Calculated properties

With DFT (r2SCAN), we obtain for Ba on Hf's site next to N on O's site in monoclinic HfO2 in P21/c (charge +3, on the O site with 3 Hf at 2.04 to 2.14 Å, atom: Ba with 9 O at 2.31 to 3.19 Å and 1 N at 2.82 Å, part of the defect) a ground-state Bader charge of Ba of 1.57 e.